## Al2GaScLu4O12 (space group R3)
rev-vdW-DF2 results
remark: doubtful: it includes the strain energy of another functional's geometry
formation energy: -3.4 eV per atom

## Ti2ZrHfO8 (space group P1)
GGA-PBEsol results
alloy formation enthalpy from the Pc parent compounds ZrTiO4 and HfTiO4: 0.355 meV/atom

## NbN, film with its surfaces parallel to the (10-10) planes, thickness ≈ 8 Å, Hf substituted for the outermost Nb
DFT-LDA results
electronic DOS in a window of about ±0.2 eV centered on the Fermi energy: 0.411 states/eV per atom

## CdSnP2 (space group R3m), (11-20) surface, 8.5 Å film
MACE-MPA-0 (machine-learned potential) results
specific surface energy: 0.4 J/m²

## Sn2GeSb6S3Te9 (space group Cm)
rVV10 results
density: 5.708 g cm⁻³
mean nearest-neighbor separation: 2.965 angstrom
lattice parameter a: 7.432 angstrom
lattice parameter b: 12.89 angstrom
unit-cell edge length c: 14.11 angstrom
cell angle beta (conventional cell): 100.3 °

## Cd2SnO4 (space group Pbam), (010) surface, 14.9 Å film
GGA-PBEsol results
electron affinity: 5.4 eV

## δ-SnAu, (11-20) surface plane, slab thickness = 8.6 Å
LDA (VWN) results
electronic DOS in a window of about ±0.4 eV centered on the Fermi energy: 0.448 states/eV per atom

## Ir2LaAs2 (space group P4/nmm), (100) surface plane, slab thickness = 6.5 Å
GGA-PBE results
specific surface energy: 1.0 J/m²